Calculated properties

LiTlS (space group P4/nmm), excess electron self-trapped as a small polaron
functional: r2SCAN+rVV10
remark: no self-trapped carrier was found
trapping energy: 0.00 eV

VSiO(PO4)2 (space group P4/ncc), neutral vacancy on the O sublattice, Wyckoff 4c, x = 0.25, y = 0.25, z = 0.45, oxygen-rich
functional: r2SCAN+U
change of net moment: 2 μB